| formula | symmetry | case | theory | remark | ε_zz (z normal to the (001) plane) [%] |
|---|---|---|---|---|---|
| tetragonal Tl2MnGeTe4 | I-42m | -2.4% biaxial strain in the (001) plane | PBEsol | - | 1.743 |
| tetragonal Co3Pt2Ni3 | P-4m2 | -1.6% biaxial strain in the (001) plane | LDA | - | 1.825 |
| tetragonal GdOBr | P4/nmm | -1% biaxial strain in the (001) plane | PBE+D3(BJ) | - | 2.189 |
| tetragonal Pb4C3Ge | P-4m2 | +1% biaxial strain in the (001) plane | r2SCAN | - | -1.119 |
| tetragonal SrTiO3 | I4/mcm | +0.75% biaxial strain in the (001) plane | PBEsol | - | -0.503 |
| tetragonal Ca2CrO4 | I4/mmm | -1.5% biaxial strain in the (001) plane | PBE | - | 1.021 |
| tetragonal TaNbCN | P4/mmm | -2.4% biaxial strain in the (001) plane | r2SCAN | - | 1.015 |
| tetragonal ScBa2BiO6 | P4/mmm | +3% biaxial strain in the (001) plane | PBEsol | - | -1.473 |
| tetragonal HfSnTe4 | I-4 | -2.4% biaxial strain in the (001) plane | PBE | - | 2.261 |
| tetragonal Ba2Zr2N3F3 | P4mm | -1.5% biaxial strain in the (001) plane | PBE | - | 1.682 |
| chalcopyrite AgGaS2 | I-42d | -1% biaxial strain in the (001) plane | PBE | - | 1.391 |
| MgScS2I | I-4m2 | -1.5% biaxial strain in the (001) plane | r2SCAN | - | 1.550 |
| tetragonal Sr2TiNbO6 | I4/m | -3% biaxial strain in the (001) plane | PBEsol | - | 2.198 |
| tetragonal PdNi6Al | P4/mmm | +0.8% biaxial strain in the (001) plane | PBEsol | - | -1.035 |
| tetragonal Nb5Si3 | I4/mcm | +3% biaxial strain in the (001) plane | PBEsol | - | -2.108 |
| tetragonal Pt2CuAl6 | I4/mmm | +0.75% biaxial strain in the (001) plane | PBE | - | -0.825 |
| tetragonal SrRuO3 | I4/mcm | +1% biaxial strain in the (001) plane | PBEsol | - | -0.842 |
| tetragonal Sn2NbTiO6 | I4mm | +3% biaxial strain in the (001) plane | PBEsol | - | -4.824 |
| Co2NiCu2Al5 | P4mm | -1.5% biaxial strain in the (001) plane | PBEsol | - | 1.850 |
| tetragonal Fe3Co3Zn2C2 | P4mm | +1% biaxial strain in the (001) plane | PBEsol | - | -0.483 |
| Mo9PtNiCu | P4mm | +2.4% biaxial strain in the (001) plane | PBEsol | - | -3.679 |
| tetragonal NbP | I41md | +1.6% biaxial strain in the (001) plane | PBEsol | - | -1.390 |
| tetragonal ordered Cd0.5Hg0.5Br2 | P-4m2 | -1% biaxial strain in the (001) plane | PBE+D3(BJ) | - | 1.604 |
| tetragonal CoNiSnSi | P4mm | -0.5% biaxial strain in the (001) plane | LDA | - | 0.760 |
| CuAu-type In0.5Ga0.5As | - | +1.5% biaxial strain in the (001) plane | PBE | - | -1.496 |
| tetragonal Cu2OSe | P-4m2 | +0.8% biaxial strain in the (001) plane | PBE | - | -0.659 |
| NbCrN | P4/nmm | -1% biaxial strain in the (001) plane | PBE | - | 0.568 |
| tetragonal FePt4Co3 | P-4m2 | +0.75% biaxial strain in the (001) plane | PBEsol | - | -0.869 |
| tetragonal KLaRuO4 | I4mm | +4.5% biaxial strain in the (001) plane | PBEsol | - | -2.566 |
| Pb4SnSe5 | I4/mmm | +1.2% biaxial strain in the (001) plane | PBEsol | - | -0.211 |
| Sr2HfMnO6 | P4/mmm | +2.4% biaxial strain in the (001) plane | PBEsol | not the ground state | -1.022 |
| tetragonal AgGaSn | I4mm | +1% biaxial strain in the (001) plane | PBEsol | - | -1.089 |